Simulation summary

- KCuZrF7 in Cmcm: r2SCAN+U Bader volume averaged over K sites 19.4 Å3, Bader volume averaged over Cu sites 9.4 Å3, Bader volume averaged over Zr sites 9.3 Å3, Bader volume averaged over F sites 13.6 Å3